DFT results

We ran GGA-PBEsol on Ga6AsN5 (P31m) (+2.4% biaxial strain in the (0001) plane) and found that its strain-induced change in total energy is 14.66 meV atom⁻¹ and its mean in-plane stress (negative in compression) is 7.387 GPa. When tetragonal rubidium tetrachloroplatinate (P4/mmm) (+1% uniaxial deformation along [110]) is calculated with GGA-PBE, the strain-induced change in total energy is 0.200 meV atom⁻¹ and the uniaxial normal stress (compression negative) is 0.200 GPa. When Ba2TiSnO6 (P4/mmm) (+1.5% uniaxial strain along [110]) is calculated with GGA-PBEsol, the strain-induced change in total energy is 2.221 meV atom⁻¹ and the uniaxial normal stress (compression negative) is 3.787 GPa. We ran LDA on monoclinic N2 O1 Si1 Ti1 (Cc) ((001) in-plane biaxial strain of +1.2%) and found that its strain-induced change in total energy is 2.452 meV atom⁻¹ and its mean in-plane stress (negative in compression) is 2.418 GPa. We ran GGA-PBEsol on a two-dimensional crystal of Bi1 Sb1 Te3 (+3% in-plane biaxial strain) and found that its strain-induced change in total energy is 12.51 meV atom⁻¹ and its avg. in-plane σ_2D (tension > 0) is 1.986 N/m. When Pb3Sn3S5Se (Cm) (-3% biaxial strain in the (001) plane) is calculated with PET-OMat-S (machine-learned potential) (remark: doubtful: the cells may differ in a second way, such as a distortion that only some of them made, so their differences needn't come from the stated change), the strain-induced change in total energy is 8.926 meV atom⁻¹. When orthorhombic Cu1 In1 S1 Te1 (I212121) (shear strain of +2.4% between the [100] and [010] directions) is calculated with GGA-PBE, the strain-induced change in total energy is 1.467 meV atom⁻¹ and the τ is 0.749 GPa. When tetragonal Ga2 Nb1 Ni9 (P4/mmm) ((001) biaxial strain, ε_∥ = +2%, ε_⊥ = 0) is calculated with GGA-PBEsol, the strain-induced change in total energy is 11.62 meV atom⁻¹ and the mean in-plane stress (negative in compression) is 8.411 GPa.